First-principles data

Compound  Symmetry  Case  Theory  Result
Ga2Ca  R-3m, No. 166  -  AM05  electronic density of states near the Fermi level (within about 0.2 eV) 0.491 states/eV per atom; average Fermi velocity 6.892 10⁵ m/s
Cs4ICl3  Im-3m, No. 229  -  DFT (PBEsol)  transverse wave speed c_T in a polycrystalline solid 1.498 km/s; θ_D from the mean sound velocity 148.2 K; hole effective mass (harmonic mean over directions) 0.825 mₑ
Ti2InN  P63/mmc  -  LDA (VWN)  electronic density of states near the Fermi level (within about 0.2 eV) 0.563 states/eV per atom
γ-CuTi-type AgZr  -  at 12 GPa  r2SCAN meta-GGA  electronic density of states near the Fermi level (within about 0.2 eV) 0.494 states/eV per atom; average Fermi velocity 5.514 10⁵ m/s; orientationally averaged unscreened plasma frequency 4.861 eV; free-carrier plasma energy in the ab plane 4.997 eV; intraband plasma frequency ω_p (E ∥ c) 4.576 eV; ρ × λ (directional average) 12.41 10⁻¹⁶ Ω m²
delafossite CuScO2  R-3m, No. 166  biaxially strained by +3% in the (10-10) plane  PET-MAD-S 1.6 (machine-learned potential)  mean κ_lat (T = 300 K) 18.82 W/m-K; lattice contribution to the thermal conductivity normal to the c axis at room temperature 14.15 W/m-K; κ_L along the c axis at room temperature 28.16 W/m-K; direction-averaged lattice contribution to the thermal conductivity at room temperature with every element isotopically pure 19.14 W/m-K
SnCuSc  F-43m, No. 216  -  r2SCAN meta-GGA  formation energy per atom -0.6 eV/atom
InTaS2  P-6m2, No. 187  -  r2SCAN+SOC  formation energy per atom -1.0 eV/atom
Na2HgO2  I4/mmm  -1.5% biaxial strain in the (001) plane  DFT (PBEsol)  calculated band gap E_g 1.7 eV